Computed values

| formula | symmetry | case | method | remark | result |
|---|---|---|---|---|---|
| t-phase ZrO$_2$ (P42/nmc) with 6.25% Ba (cation-site basis) and 3.12% compensating O vacancies (O-site basis) | - | 0% biaxial strain relative to the polar phase's (001) plane, lowest-energy orientation for this phase, one Zr$_{30}$Ba$_2$O$_{62}$ SQS cell | r²SCAN+rVV10 | the tetragonal cell is distorted, and is tetragonal only on average | effective coordination of Ba atoms 8.0; average length of bonds to Ba 2.642 Å; effective coordination of Zr atoms 6.6; average length of bonds to Zr 2.157 Å; effective coordination of O atoms 3.3; average length of bonds to O 2.162 Å |
| Si(OEt)4 adsorbed on bare anatase TiO2(101) | - | coverage 0.52 per nm², reacted: split into SiC6H15O3 (on O and Ti) and C2H5O (on Ti), 1 Si-O bond opened | rev-vdW-DF2//r²SCAN+rVV10 | not checked against measurements; other products may be lower | reaction energy for chemisorption from the gas, with reaction at the surface (negative = exothermic) -1.88 eV |
| a-Al$_2$O$_3$ (7.2 OH/nm²) | - | reaction O-H* + MoCl5 → O-MoCl4* + HCl at a full inhibitor layer of (dimethylamino)dimethyl(octyl)silane (bound by SiMe2(nOct)(NMe2) + H* → SiC10H23* + C2H7N; 2.7 per nm²), less one molecule per cell,, A = 1.11 nm², P = 10 Pa | transition-state theory on r²SCAN+rVV10 | not checked against measurements; energies may be too low, as the slab itself rearranged; one patch of a glass that a learned potential made; the slab has a lower form; with estimated vibrations | log₁₀ of the net reaction rate per surface site (s⁻¹) at 250 °C, side reactions ignored -0.6; log₁₀ of the net reaction rate per surface site (s⁻¹) at 400 °C, side reactions ignored -0.9; log₁₀ of the net reaction rate per surface site (s⁻¹) at 550 °C, side reactions ignored -1.0 |
| gaseous B(O)H | - | name: hydridooxoboron | binary-encounter-Bethe (BEB) theory on Hartree-Fock orbitals with an ωB97M-V threshold | not checked against measurements | peak electron-impact total ionization cross section (TICS) 3.33 Å²; E(σ$_{max}$) for electron-impact ionization 88 eV |
| gaseous RhClBr2 | - | name: dibromochlororhodium | r²SCAN-D4//ωB97X-D3(BJ) | not checked against measurements; a ground state's spin is unsure | IE_v 9.22 eV; vertical electron affinity 2.86 eV; electron affinity E(optimized neutral) − E(optimized anion) 3.93 eV |
| CO adsorbate on the silicon-terminated (112) face of tetragonal-phase WSi$_2$ | - | - | rev-vdW-DF2 | - | ΔE$_{ZPE}$ upon adsorption 0.07 eV; net Bader charge of the adsorbate -0.43 e; Δφ on adsorption at 1.24 nm² per adsorbate 0.20 eV; ω$_{max}$ of the adsorbate (harmonic) 1903 cm⁻¹ |
| the gas-phase ligand exchange NbF5 + AlH3 → NbHF4 + AlH2F | - | - | PBE0-D3(BJ)//ωB97X-D3(BJ) | not checked against measurements | relative enthalpy ΔH of the singlet TS in step 2 of 2 at 298 K (separated reactants as zero) -82.8 kJ mol⁻¹ |
| LiCaSn | P-6m2 | r2SCAN structure | r²SCAN + SOC | - | average carrier speed at the Fermi level 4.14 ×10⁵ m/s |
| t-phase HfO$_2$ (P42/nmc) with 3.12% Ca (cation-site basis) and 1.56% compensating O vacancies (O-site basis) | - | +2% biaxial strain relative to the polar phase's (111) plane, lowest-energy orientation for this phase, one Hf$_{31}$CaO$_{63}$ SQS cell | HSE06 on r²SCAN+rVV10 geometries | not checked against measurements; the tetragonal cell is distorted, and is tetragonal only on average | theoretical band-gap energy (counting any defect levels) 5.74 eV |
| CH$_2$CHCHCH$_2$(ads) on Ru(0001) | - | - | rev-vdW-DF2 | - | ΔE$_{ZPE}$ upon adsorption -0.05 eV; net Bader charge of the adsorbate -0.43 e; Δφ on adsorption at 1.02 nm² per adsorbate -0.79 eV; ω$_{max}$ of the adsorbate (harmonic) 3071 cm⁻¹ |
| interstitial H in amorphous Ga-Zn oxide (Ga:Zn = 5:1) | - | mean over samples | HSE06 (relaxed in HSE06) + transition-state theory with r²SCAN prefactors | a learned potential made the glass; the activation energy is too high, to judge by measurements | log10 of the effective defect diffusivity in cm²/s at 100 °C, Fermi level at the conduction band minimum, including trapping at charge -1 -19.6; log10 of the effective defect diffusivity in cm²/s at 200 °C, Fermi level at the conduction band minimum, including trapping at charge -1 -15.7; log10 of the effective defect diffusivity in cm²/s at 300 °C, Fermi level at the conduction band minimum, including trapping at charge -1 -13.2; log10 of the effective defect diffusivity in cm²/s at 400 °C, Fermi level at the conduction band minimum, including trapping at charge -1 -11.4 |
| an isolated pair of neutral Ca and Cd atoms | - | lowest electronic state found, spin-unrestricted | scalar-relativistic r²SCAN | - | number of spin-up minus spin-down electrons with the atoms 1.2 Å apart 2; number of spin-up minus spin-down electrons with the atoms 1.3 Å apart 2; number of spin-up minus spin-down electrons with the atoms 1.4 Å apart 2; number of spin-up minus spin-down electrons with the atoms 1.5 Å apart 2; number of spin-up minus spin-down electrons with the atoms 1.6 Å apart 2; number of spin-up minus spin-down electrons with the atoms 1.8 Å apart 2 |
| quartz (SiO$_2$) | No. 154 | carbon-on-silicon substitution complexed with an oxygen vacancy, charge +2, atom: O with 3 Si at 1.77 to 1.81 Å, 1.8 Å from the defect | HSE06 ΔSCF on r²SCAN geometries | such values missed their lab check; an unsure alignment | ΔBE(O 1s) vs. defect-free bulk 3.55 eV |
| gaseous Ru(PhEt) | - | name: (ethylbenzene)ruthenium | r²SCAN-D4//ωB97X-D3(BJ) | the singlet is spin-contaminated, so the true gap is probably about twice this | electronic energy of the singlet state with respect to the triplet state 0.34 eV |
| process e⁻ + Mo(C$_6$H$_6$)(CO) → Mo(C$_6$H$_6$)⁻ + CO (DEA, gas phase) | - | - | ωB97M-V//ωB97X-D3(BJ) | not checked against measurements | E$_{th}$ (thermochemical, 0 K) 1.45 eV |
| HfO$_2$ in the polar orthorhombic Pca2_1 structure with Y replacing 12.5% and Si replacing 6.25% of the cations, charge-balanced by vacancies on 3.12% of the O sites | - | zero stress, single Hf$_{26}$Y$_4$Si$_2$O$_{62}$ SQS, homogeneous polarization switching via Pbcm, O ions crossing the cation planes | r²SCAN+rVV10 | not checked against measurements; the polar phase is strongly distorted | transition-state energy for polarization switching, relative to the initial polar state 189.3 meV per formula unit; energy of the switched state relative to the initial state, with the dopant sites unchanged 32.9 meV per formula unit; spontaneous polarization P$_s$ (half the switched charge along c) 74.9 μC cm⁻² |
| isolated Mg⁰–Re⁰ atom pair | - | lowest-lying state found, unrestricted orbitals | scalar-relativistic Hartree-Fock | unlike r2SCAN's | number of spin-up minus spin-down electrons with the atoms 0.5 Å apart 3; number of spin-up minus spin-down electrons with the atoms 1 Å apart 3; number of spin-up minus spin-down electrons with the atoms 1.2 Å apart 3; number of spin-up minus spin-down electrons with the atoms 1.3 Å apart 3; number of spin-up minus spin-down electrons with the atoms 1.8 Å apart 5; number of spin-up minus spin-down electrons with the atoms 2 Å apart 5 |
| cubic GaAs | - | antisite arsenic on the gallium sublattice, charge +1, spin 1/2, about Td symmetry, nucleus: Ga with 4 As at 2.45 to 2.46 Å, 4.63 Å from the atom with the most spin, mean of 12 alike | PBEsol on HSE06 geometries | - | local spin population from Voronoi analysis 0.000 electrons |
| reaction Pt(CH2CHCH2)2(g) + 2 SiH3Cl(g) → PtSi(s) + 2 CH3CHCH2(g) + SiCl2(g) + 2 H2(g) | - | - | r²SCAN+rVV10//rev-vdW-DF2 | this method missed its lab check, putting depositions too far uphill | electronic reaction energy ΔE$_r$ -1.92 eV; reaction Gibbs energy at 200 °C with all gaseous species at partial pressures of 1 bar -3.28 eV; reaction Gibbs energy at 300 °C with all gaseous species at partial pressures of 1 bar -3.57 eV; reaction Gibbs energy at 400 °C with all gaseous species at partial pressures of 1 bar -3.85 eV |
| Si-doped stepped Rh(211) (one dopant atom on the Rh site 2.2 Å below the surface) | - | - | RPBE on rescaled rev-vdW-DF2 geometries | the same calculation in rev-vdW-DF2 missed its lab check on pure metals | Si-for-Rh substitution energy vs. solid silicon and rhodium -1.59 eV; energy change on moving the impurity to this site from an equivalent site 4.5 Å below the surface -0.46 eV |
| the gas-phase dissociative ionization e⁻ + SnMeCl3 → SnMeCl2⁺ + Cl + 2 e⁻ | - | - | r²SCAN-D4//ωB97X-D3(BJ) | not checked against measurements | E$_{th}$ (thermochemical, 0 K) 11.58 eV |
| amorphous MoO3 with 4.1 OH per nm² (a model of molybdenum's native oxide) | - | MoCl5 adsorbed on a full inhibitor layer of 3-hexyne (bound by hexyne + H* → C6H11*; 2.7 per nm²), 1.46 nm² cell | transition-state theory on optB88-vdW//r²SCAN+rVV10 | not checked against measurements; one patch of a glass that a learned potential made; with estimated vibrations | molecular desorption activation energy from the local Arrhenius slope at 400 °C 0.86 eV; log10 of the rate constant for non-dissociative desorption in s⁻¹ at 250 °C 10.0; log10 of the rate constant for non-dissociative desorption in s⁻¹ at 400 °C 11.9; log10 of the rate constant for non-dissociative desorption in s⁻¹ at 550 °C 13.1 |
| amorphous mixed oxide of indium, gallium and zinc in the atomic proportions 1:3:2 | - | O atom (bonded to 1 In, 1 Ga and 2 Zn at 1.88 to 2.28 Å), quenched sample no. 5, free of defects | LAK on r²SCAN geometries | such values missed their lab check; a learned potential made the glass | ¹⁷O QCC (C_Q) -1.55 MHz |
| lone cobalt (Co) atom on free-standing pristine graphene, lattice stretched 4% in both in-plane directions | - | - | rev-vdW-DF2 on r²SCAN+rVV10 geometries | not checked against measurements | permeation barrier across the sheet, referenced to the landing site 4.52 eV |
| gas-phase reaction [Bi(OiPr)3]2 → 2 Bi(OiPr)3 | - | - | ωB97M(2)//PBE0-D3(BJ) | not checked against measurements | dissociation enthalpy (T = 298 K) 83.4 kJ mol⁻¹ |
| CaRu2P2 | I4/mmm | r2SCAN structure | r²SCAN + SOC + Boltzmann transport with a constant mean free path | the same calculation in r2SCAN missed its lab check | apparent Hall density at T = 295 K based on the magnitude of the average R$_H$ 17.1 ×10²² cm⁻³; carrier Hall mobility normalised to a mean free path of 1 nm at 295 K 0.196 cm² V⁻¹ s⁻¹ |
| gaseous ZrCl3 | - | name: zirconium trichloride | ωB97M-V without VV10//ωB97X-D3(BJ) | not checked against measurements | α$_{iso}$ (static, electronic) 12.7 Å³ |
| substitutional Si_(1−x)Ga_x (Fd-3m, x = 3.12%, [Ga] = 1.5×10²¹ cm⁻³) | - | neutral dopants arranged periodically, fixed undoped r2SCAN cell, without spin-orbit interaction | LAK on r²SCAN geometries | not checked against measurements | shift of the valence band maximum on doping, referenced to the host atomic cores 0.229 eV; band-unfolding weight of the VBM state 92 %; percentage contribution of gallium to the valence band maximum (VBM) 8.7 %; dopant-induced CB edge shift (host-core reference) 0.118 eV; fraction of spectral weight preserved at the conduction band edge 98 %; fraction of the conduction band edge state on gallium 2.9 % |
| amorphous mixed oxide of indium, gallium and zinc in the atomic proportions 4:2:3 | - | In atom (bonded to 5 O; 2.78 Å from the defect) at interstitial H (charge -1; as a hydroxyl; nearest metals In at 2.3 Å, In at 2.5 Å, Zn at 2.5 Å, In at 2.6 Å and In at 2.8 Å) | HSE06 on r²SCAN geometries | such values missed their lab check, which had only other elements; a learned potential made the glass; metals trap two of the electrons, and in HSE06 such forms are almost never as stable as charge +1 | ¹¹⁵In NMR quadrupolar coupling parameter C_Q 358 MHz |
| alpha-AlF$_3$ | - | molybdenum in an interstitial position | HSE06 | a lower state may be missing; less sure for a partly filled d or f shell; the host's gap may be too narrow; this method missed its lab check | (-/0) acceptor level above the valence band 8.65 eV; (-/0) acceptor level below the conduction band 1.88 eV; (2-/-) double acceptor level above the valence band 10.19 eV; (2-/-) double acceptor level below the conduction band 0.35 eV |
| C11b MoSi2(110) / C54 TiSi2(001) junction | - | listed from the bottom up, strained by up to 2.8%, close-packed rows parallel, with a the shortest axis and c the longest | r2SCAN | an idealized interface | interlayer spacing (between the lower MoSi2 and the upper TiSi2) 2.17 Å; shortest Si-Si distance (between the lower MoSi2 and the upper TiSi2) 2.53 Å; shortest Si–Ti distance across the lower MoSi$_2$/upper TiSi$_2$ interface 2.55 Å; shortest Mo–Si distance across the lower MoSi$_2$/upper TiSi$_2$ interface 2.57 Å; shortest Mo–Ti distance across the lower MoSi$_2$/upper TiSi$_2$ interface 3.15 Å |
| untwisted (0°) bilayer of CdBr$_2$ atop InSe with the bottom-to-top stacking sequence AbbA CaB | - | sites labeled bottom to top, uppercase for anions and lowercase for cations, strained to the same lattice parameter | HSE06 on r²SCAN+rVV10 geometries | not checked against measurements | VBM relative to the vacuum level above (at 0.26 of the way from Γ to K) -6.415 eV; contribution of layer 1 from the bottom to the valence band maximum 96 %; contribution of layer 2 from the bottom to the valence band maximum 4 %; conduction band minimum at Γ relative to the top vacuum level -4.044 eV; contribution of layer 1 from the bottom to the conduction band minimum 83 %; contribution of layer 2 from the bottom to the conduction band minimum 17 % |